{"formula": "hexagonal La₂O₃", "case": "complex formed by silicon incorporated on the lanthanum sublattice and yttrium incorporated on the lanthanum sublattice (SiLa–YLa), charge +1", "xc": "r²SCAN", "Bader charge on a single O atom at 1.1 Å from the defect centre [e]": -1.55, "Bader charge on a single O atom at 1.9 Å from the defect centre [e]": -1.56, "average Bader charge of 2 O atoms 2.7 Å from the defect center [e]": -1.40, "average Bader charge of 2 O atoms 2.9 Å from the defect center [e]": -1.56, "average Bader charge of 2 O atoms 3.1 Å from the defect center [e]": -1.45, "average Bader charge of 2 La atoms 3.2 Å from the defect center [e]": 2.10}
{"formula": "monoclinic HfO2", "sg": "P21/c", "case": "Sn on Hf's site next to interstitial Cu, charge +3, atom: O with 1 Cu at 1.83 Å, 2 Hf at 2.18 to 2.20 Å and 1 Sn at 2.29 Å, 1.8 Å from the defect", "xc": "r²SCAN", "O Bader charge q (ground state) [e]": -1.16, "O Bader charge variation ΔQ with respect to the perfect lattice [e]": 0.14}
{"formula": "monoclinic ZrO2", "sg": "P21/c", "case": "Ga on Zr's site next to Ge on Zr's site, charge -3", "xc": "r²SCAN", "Bader charge on a single O atom at 1.3 Å from the defect centre [e]": -1.29, "Bader charge on a single O atom at 2.0 Å from the defect centre [e]": -1.31, "Bader charge on a single O atom at 2.3 Å from the defect centre [e]": -1.31, "Bader charge on a single O atom at 2.4 Å from the defect centre [e]": -1.31, "Bader charge on a single Zr atom at 2.8 Å from the defect centre [e]": 2.63, "Bader charge on a single O atom at 2.9 Å from the defect centre [e]": -1.33}
{"formula": "silanol-terminated SiO₂ (α-cristobalite, (101) face) with 4.9 single ≡Si–OH sites per nm²", "case": "O atom (in C2H6ClO3Si; bonded to 2 O) of the adsorbed product of the step O-SiMe2Cl* + O3 → O-SiMeCl(OOOMe)* (earlier: SiMe2Cl2 binds at O-H and loses Cl as HCl), coverage 0.61 per nm²", "xc": "r²SCAN on r²SCAN+rVV10 geometries", "remark": "the product may have lower forms", "ground-state QTAIM charge of O [e]": -0.07}